First-principles data

Formula  Symmetry  Case  Functional  Result
NaYC2O6  C2  -1.6% uniaxial strain along [100]  DFT-PBE  distance from sodium to the furthest atom in its first coordination sphere 2.595 Å; avg. transverse strain εT 0.382 %
natrite (Na2CO3)  -  +2% equibiaxial strain in (010)  DFT-PBEsol  me* 0.62 mₑ
K6ZnS4  #186  -  DFT-PBEsol  atomic volume 28 Å³ per atom
ordered Zr0.25Ti0.75O2  #21  -  TPSS  computed direct band gap 2.484 eV